Computed values

| compound | space group | system | theory | mean outward shift of the defect site's first shell of neighbours [Å] | largest shift of a host atom [Å] |
|---|---|---|---|---|---|
| CaZnO2 | P3m1 | neutral Ca-on-Zn antisite (site 2 of 3), 36-atom cell | GGA-PBEsol | 0.212 | 0.263 |